Computed values

Calculations on monoclinic GeHf₃N₈Si₂ [Pm, #6] with MACE-MPA-0 (machine-learned potential) yield a V/N of 13.7 Å³ per atom.